Within DD-RSH-CAM, a Fe interstitial defect in 4H-SiC (remark: a lower state may be missing; a further charge may be stable; this method missed its lab check) is found to have a most positive stable charge of 2 e and a lower end of the stable charge-state range of -1 e.

the reaction CH2NH2* → CH2* + NH2* on Mo(110) was studied in RPBE//rev-vdW-DF2 (remark: not checked against measurements), where its reaction energy with each species adsorbed separately equals -0.86 eV.